Q: What does DFT (r2SCAN) give for the Al(Zr)–Ta(Hf) complex in ordered Hf0.5Zr0.5O2 in Pc, monoclinic (polar orthorhombic phase, Hf and Zr in alternate (001) planes, charge 0, atom: Ta with 7 O at 1.93 to 2.25 Å, part of the defect)?
A: The ground-state Bader charge of Ta is 2.94 e.

Task: estimate the r²SCAN on r²SCAN+rVV10 geometries result for a Ta atom (in a molecule with no bond to the surface; bonded to 4 N) of intact adsorbed Ta(NtBu)(NEt2)3 on β-Si3N4 (0001) facet functionalized with NH2 at 6.0/nm² and NH at 6.0/nm² (at a coverage of 0.67/nm²).
Answer: ground-state Bader charge of Ta 2.40 e, Bader charge on Ta in the core-hole state, including the charge of the hole 2.16 e and number of electrons gained by the adsorbate on core-hole formation from Bader analysis, which overestimates the charge transfer 0.05

Task: estimate the r²SCAN on r²SCAN+rVV10 geometries result for a surface Ta atom (bonded to H and 10 Ta, and to 2 Si of the adsorbate; 0.1 Å above the adsorbate-free surface's top heavy atom) beside reacted trisilylamine (split into H3NSi3 (on Ta) and 6 × H (on Ta)) on pristine Ta(110) (at a coverage of 0.81/nm²) (remark: other products may be lower).
Answer: ground-state Bader charge of Ta 0.32 e and Bader charge on Ta in the core-hole state, including the charge of the hole -0.43 e

Task: estimate the DFT (r2SCAN) result for tantalum diffusion by exchange with a vacancy in W2C in P-31m, trigonal (W-site substitutional–vacancy pair, vacancy also on the W site).
Answer: Bader charge on Ta at the saddle point 1.32 e, magnetic moment of Ta at the transition state 0 μB, transition-state relaxation volume -1.4 Å3, closest Ta-C contact in the saddle-point configuration 2.11 Å and closest Ta-W contact in the saddle-point configuration 2.66 Å

Task: estimate the DFT (r2SCAN) result for Ta(W) in WC in P-6m2, hexagonal.
Answer: partial charge on tantalum from Bader analysis 1.82 e, magnetic moment on the Ta atom 0 μB, relaxation volume 1.9 Å3, minimum Ta-C distance 2.23 Å and minimum Ta-W distance 2.84 Å

Task: estimate the r²SCAN on r²SCAN+rVV10 geometries result for a surface Ta atom (bonded to 3 N, and to Cl and Hf of the adsorbate; 0.1 Å above the adsorbate-free surface's top heavy atom) beside reacted HfCl4 (split into Cl2Hf (on Ta) and 2 × Cl (on Ta)) on bare θ-TaN(0001), ending in Ta (coverage 1.12 per nm²) (remark: the surface is metastable, as it has a lower form; other products may be lower).
Answer: ground-state Bader charge of Ta 0.90 e and Bader charge on Ta in the core-hole state, including the charge of the hole 0.24 e